crystal	symmetry	case	functional	Hill-averaged shear modulus GH [GPa]	Young's modulus (Voigt–Reuss–Hill average) [GPa]	highest zone-center phonon frequency of the computed cell [cm⁻¹]	energy measured from that of the C2 ordering with an unlike-pair fraction of 100% [meV per atom]	ν_VRH	isotropic aggregate VP [km/s]
La1 O7 Si2 Y1	C2/c	C2 order with 33% unlike pairs	SevenNet-l3i5 (machine-learned potential)	43.98	118.3	1028	17.42	0.345	6.644